First-principles data

- C/InP(110) (single adatom, bare surface): DFT (PBEsol) (remark: the same calculation in r2SCAN+rVV10 missed its lab check on barriers; the adatom is metastable, as it's lower once it enters or rearranges the surface; it may sink or react before it hops; the saddle lies beneath the surface) activation energy for surface diffusion by hopping, second-lowest-barrier direction 1.476 eV